harmonic transition-state theory on optB88-vdW//rev-vdW-DF2 predicts that the reaction Ru(dmpd)2* → Ru(CH3C(CH)CHC(CH2)CH3)(dmpd)* + H* on Ru(0001) precovered with 5.0 O per nm² (1.59 nm² cell, dmpd: 2,4-dimethylpentadienyl) (remark: the same calculation in rev-vdW-DF2 missed its lab check on clean surfaces' barriers; any barrier to entering the layer is left out; may be too fast, as any rise to the separated fragments isn't counted) has a log10 of the reactive uptake coefficient at 300 °C, excluding site blocking by the layer of 0.0.